When La4Al3GaO12 (P-1) is calculated with HISS (remark: doubtful), the m_h* (harmonic average over directions) is 1.463 mₑ.

When the (10-10) surface of NaLiNb2Se4 (P-3m1) (9.1 Å film) is calculated with DFT-PBEsol, the E_surf is 1.19 J/m^2.

When a substitutional silicon impurity at the aluminum site (SiAl) (14-fold site) in Al2Ni4TiSc (P4/mmm, No. 123) (1 in 8) is calculated with DFT-r2SCAN, the electronic DOS in a window of about ±0.4 eV centered on the Fermi energy is 0.635 states/eV per atom.

When Ba3Zr2O6 (I4/mmm) is calculated with M11-L (remark: doubtful: the average over energy may be far from the value at the Fermi level itself, and can even change the other way), the electronic DOS in a window of about ±0.4 eV centered on the Fermi energy is 0.162 states/eV per atom.

We ran LAK on a Ge2SeTe(010) slab (Cm, No. 8) (10.1 Å film) and found that its E_vac − E_CBM is 4.01 eV.

We ran DFT (LDA) on Pt2ZnAu (C2/c) and found that its electronic DOS in a window of about ±0.4 eV centered on the Fermi energy is 0.506 states/eV per atom.

We ran DFT-r2SCAN on Co3VZr2 (P6_3/mmc, No. 194) and found that its mean atomic volume is 14.1 Å3/atom.

When a substitutional arsenic impurity at the sulfur site (AsS) (site 5 of 5) in Sn4S5SeTe2 (Pm, No. 6) (1 in 10) is calculated with optPBE-vdW, the electronic DOS in a window of about ±0.4 eV centered on the Fermi energy is 0.244 states/eV per atom.